| compound | space group | system | experiment | functional | remark | E_vac − E_CBM [eV] |
|---|---|---|---|---|---|---|
| Sn2GeSe6 | - | sheet | - | r2SCAN | - | 5.5 |
| Sb2Se2Te | R3m | sheet, 2 layers | - | PBE+D3(BJ) | doubtful | 4.2 |
| zinc-blende aluminum nitride | - | (110) surface, film thickness 6.2 Å | AlN (phase not stated): electron affinity 1.9 eV (clean surface, approximate) | RPBE | - | 3.0 |
| GaAl2P2As | Imm2 | (010) surface, film thickness 5.9 Å | - | PBEsol | - | 5.0 |
| CaCrO4 | I41/amd | (110) surface, 5.2 Å film | - | B3LYP | doubtful | 4.5 |
| ordered Ga0.5Al0.5Sb | P3m1 | (11-20) surface, film thickness 4.4 Å | - | r2SCAN+rVV10 | - | 3.8 |
| HgZnSSe | P3m1 | (11-20) surface, 8.1 Å film | - | optB88-vdW | - | 4.7 |
| MgPbSeTe | R3m | (11-20) surface, 4.3 Å film | - | PBE | - | 3.3 |
| In2GaSb3 | Imm2 | (100) surface, film thickness 6.8 Å | - | HSE06 | - | 4.2 |
| ZnAsS | Pnma | (010) surface, film thickness 7.4 Å | - | LDA | - | 4.5 |
| rock-salt calcium sulfide | Fm-3m | (110) surface, film thickness 10.0 Å | - | r2SCAN | - | 2.1 |
| WSSe | P-3m1 | atomically thin sheet, number of layers: 1 | - | optB88-vdW | doubtful | 4.2 |
| ordered Cd0.5Zn0.5Se | R3m | (11-20) surface, film thickness 6.2 Å | - | HSE06@PBE | - | 3.7 |
| rutile GeO2 | P42/mnm | (110) surface, 9.5 Å film | - | r2SCAN | - | 6.4 |
| wurtzite ZnS | P63mc | (10-10) surface, 13.1 Å film | ZnS (zincblende, F-43m): electron affinity 3.9 eV | HSE06@PBE | - | 3.3 |
| MgHf2O5 | Cmcm | (010) surface, 10.3 Å film | - | PW91 | - | 3.6 |
| TaGe2Sb | R3m | (11-20) surface, film thickness 3.7 Å | - | PBEsol | - | 4.4 |
| Ga3PSb2 | I-4m2 | (100) surface, film thickness 4.2 Å | - | PBE | - | 4.1 |
| CaCd2As2 | P-3m1 | (11-20) surface, film thickness 4.5 Å | - | PBE+D3 | - | 3.6 |
| ZrSnS4 | - | atomically thin sheet | - | r2SCAN | - | 6.2 |
| anhydrite (CaSO4) | Cmcm | (001) surface, 10.5 Å film | - | LDA | - | 1.9 |
| BiSbSe3 | R3m | atomically thin sheet, number of layers: 3 | - | r2SCAN+D4 | doubtful | 4.9 |
| ordered Sn0.5Ge0.5O2 | - | atomically thin sheet | - | HSE06 | - | 5.1 |
| ordered GaP0.8As0.2 | Cm | (010) surface, film thickness 5.9 Å | - | WC | - | 4.9 |
| monoclinic hafnium oxide | - | (010) surface, film thickness 5.2 Å | HfO2 (phase not stated): electron affinity 2.7 eV | PBE | doubtful: the cell's symmetry or starting geometry may have kept it from a lower structure | 2.1 |
| diamond cubic silicon | - | (110) surface, hydrogen-terminated film, 17.4 Å thick | - | rev-vdW-DF2 | - | 3.7 |
| NaNO2 (sodium nitrite) | Imm2 | (010) surface, film thickness 10.8 Å | - | LDA | - | 4.5 |
| chalcopyrite AgInSe2 | I-42d | (110) surface, 8.8 Å film | - | HSEsol | - | 4.4 |
| 3R-molybdenum diselenide | - | atomically thin sheet, number of layers: 4 | - | r2SCAN+rVV10 | doubtful | 4.3 |
| ordered GaSe0.5S0.5 | - | atomically thin sheet | - | PBE | doubtful | 3.4 |
| ZnSe (zinc selenide) | - | thin (110)-oriented layer, ~8 Å thick, outermost Se replaced by S | - | PBEsol | - | 3.9 |
| LuNbO4 (lutetium niobate) | I41/amd | (110) surface, film thickness 5.0 Å | - | r2SCAN | - | 3.5 |